crystal  symmetry  system  expt.  method  remark  result
an isolated pair of neutral Be and Co atoms  -  lowest electronic state found, classical scattering by the repulsive part of the potential, Co striking Be at rest, by laboratory energy  -  scalar-relativistic r2SCAN  not checked against measurements  nuclear stopping cross section (at 754 eV) 278 eV Å²; nuclear stopping cross section (at 2262 eV) 455 eV Å²; nuclear stopping cross section (at 7539 eV) 640 eV Å²; nuclear stopping cross section (at 22618 eV) 765 eV Å²
the reaction MoOI2* → MoOI* + I* on Mo(111)  -  -  -  r2SCAN+rVV10//rev-vdW-DF2  the same calculation in rev-vdW-DF2 missed its lab check; a bond is so stretched that an adsorbate may be little more than its pieces  activation barrier from the adsorbed reactant 0.20 eV
free-standing slab model of the anatase (I41/amd) TiO₂ (101) surface containing 6 cation layers  -  2-by-1 cell, both faces clean  -  r2SCAN+rVV10  not checked against measurements  surface stress along the cell's 7.55 Å edge (positive if tensile) 2.33 N/m; surface stress perpendicular to the cell's 7.55 Å edge (positive if tensile) 0.46 N/m; magnitude of the shear surface stress along the cell's 7.55 Å edge 0.00 N/m
low-density a-InGaZnO₄ model with ρ = 4.75 g·cm⁻³  -  In atom (bonded to 4 O and 1 H; to 4 O without the defect; 1.98 Å from the defect) at an O vacancy holding two H (charge +2; as one H on metal and a hydroxyl; the missing O was bonded to 2 In and 1 Ga; nearest metals Ga at 1.7 Å, In at 2.0 Å, In at 2.3 Å, In at 3.6 Å and Zn at 4.6 Å)  -  r2SCAN meta-GGA  such values missed their lab check, which had only other elements; a learned potential made the glass  quadrupole coupling C_Q of ¹¹⁵In 182 MHz; field-gradient asymmetry η 0.88
nitrogen vacancy point defect sitting on the 180° wall between polar domains, wall plane (10-10), in GaN with the wurtzite (B4) structure  -  zigzag inversion domain boundary (IDB*), charge state q = +1, one defect per 99 Å² of wall, planar wall motion  -  r2SCAN on r2SCAN+rVV10 geometries  not checked against measurements  barrier for the same area of wall without the defect 3.418 eV
SiO₂ on (001)-oriented Si  -  Si dangling bond (backed by three Si, a centre of the Pb family) near the interface, 0.9 Å into the Si from interface 1, total charge +1, reaction: Si-H + H in a bond of the channel → bare Si + H2  -  r2SCAN meta-GGA  one path at one site in one model; the H2 is bound to the site; may include a change elsewhere in the stack; the same calculation in HSE06 missed its lab check  forward barrier 1.13 eV; reverse barrier 0.27 eV; reaction energy (final less initial state) 0.86 eV
polar orthorhombic (Pca21) Hf₀.₅Zr₀.₅O₂ with Sr on 3.12% of the cation sites and compensating vacancies on 1.56% of the O sites  -  zero stress, single Zr₁₆Hf₁₅SrO₆₃ SQS, homogeneous polarization switching via Pbcm, O ions crossing the cation planes  -  DFT-LDA  the same calculation in r2SCAN+rVV10 missed its lab check; real films switch at far lower fields  intrinsic coercive field from the path's steepest slope (forward) 17.5 MV/cm; intrinsic coercive field from the path's steepest slope (backward) 18.1 MV/cm
a-InGaZnO (In:Ga:Zn = 1:2:1)  -  O atom (bonded to 3 In at 2.07 to 2.12 Å), quenched, defect-free, sample ID 1  -  r2SCAN meta-GGA  such values missed their lab check; a learned potential made the glass  quadrupole coupling C_Q of ¹⁷O 4.99 MHz; field-gradient asymmetry η 0.81
non-crystalline Si₂N₂O  -  reaction Si-N + HF → Si-F + H-N of one molecule with one Si-N bond, averaged over 3 representative bonds  -  r2SCAN on r2SCAN+rVV10 geometries  barely checked against measurements; a learned potential made the glass; probably about 0.2 eV too low, to judge by coupled cluster on molecules; many such bonds gave no path; at some sites the attacked bond doesn't fully break  transition-state energy (relative to the free gas and the empty glass) 1.59 eV; activation barrier (from the molecule's lowest state beside the bond) 1.86 eV
gaseous N,N'-diisopropylformamidine (HiPr-fmd)  -  C atom (bonded to H and 2 N), single molecule in vacuum  -  r2SCAN ΔSCF on r2SCAN+rVV10 geometries  -  core-level C 1s binding energy (from the vacuum level, calibrated to one measured line) 291.88 eV; core-level C 1s binding-energy shift (relative to C bonded to 4 H in gaseous CH4) 1.04 eV; initial-state part of the C 1s shift (relative to C bonded to 4 H in gaseous CH4) 2.09 eV; final-state (screening) part of the C 1s shift (relative to C bonded to 4 H in gaseous CH4) -1.05 eV
anatase cell of 8 TiO₂ units in which lead replaces 1 of the titanium atoms and fluorine replaces 2 of the oxygen atoms  -  most stable ordering identified (P-42m), optimized at zero stress, undistorted anatase axes labeled so that a ≤ b  -  PBEsol on r2SCAN+rVV10 geometries  not checked against measurements  mean Born effective charge of O along a -3.00 e; mean Born effective charge of O along b -3.00 e; mean Born effective charge of O along c -2.97 e; mean Born effective charge of F along a -2.25 e; mean Born effective charge of F along b -2.25 e; mean Born effective charge of F along c -0.97 e
a-InGaZnO (In:Ga:Zn = 3:1:2)  -  In atom (with a share of the trapped electrons; neighbours O at 2.15, 2.20, 2.24, 2.25 and 2.27 Å; nearest metal In at 3.13 Å; 1.78 Å from the defect) at an O vacancy (charge 0; the missing O was bonded to 3 In; nearest metals In at 1.8 Å, In at 1.8 Å, In at 2.1 Å, Ga at 3.6 Å and Zn at 3.7 Å)  -  r2SCAN meta-GGA  such values missed their lab check, which had only other elements; a learned potential made the glass  quadrupole coupling C_Q of ¹¹⁵In -96 MHz; field-gradient asymmetry η 0.83
InMe3 adsorbed on fluorinated α-Al2O3(0001), with 15.3 bridging F per nm²  -  coverage 0.73 × 10¹⁴ cm⁻², molecular state  -  rev-vdW-DF2//r2SCAN+rVV10  not checked against measurements  adsorption energy (negative if bound) -0.37 eV
ion-pair dissociation of gaseous TeS into Te⁺ and S⁻ by electron impact  -  -  -  CCSD(T)//ωB97X-D3(BJ)  not checked against measurements  thermochemical threshold energy at 0 K 9.96 eV
diamond-cubic Ge  Fd-3m, no. 227  substitutional Mn, total magnetic moment 4 μB for q = -1 and 5 μB for q = -2  Ge (Fd-3m): defect level above the valence band 0.16 eV (for Mn, double acceptor, first level (0/-)), defect level below the conduction band 0.37 eV (for Mn, second level of double acceptor)  DD-r2SCAN  -  transition level above valence band (-1/-2) 0.41 eV; transition level below conduction band (-1/-2) 0.29 eV
fragmentation of gaseous OsO₂⁺ to OsO⁺ and a neutral O atom  -  -  -  ωB97M-V//ωB97X-D3(BJ)  not checked against measurements; spin-contaminated; a ground state's spin is unsure  dissociation energy at 0 K 5.24 eV